DFT results

1. Pr2MgSi2 in P4/mbm, #127: r²SCAN volume per atom 24.4 Å³ per atom
2. ZnScMo3O8 in Cc, #9: r²SCAN+U volume per atom 12.1 Å³ per atom
3. ZrPt5As in P4/mmm, #123: r²SCAN volume per atom 16.6 Å³ per atom
4. L21 Co2VSi: r²SCAN volume per atom 11.2 Å³ per atom